First-principles data

ωB97X-D3(BJ) predicts that gaseous GeMe3(NHMe) (name: trimethyl(methylamino)germane) has a largest C-Ge-N angle of 112 degrees.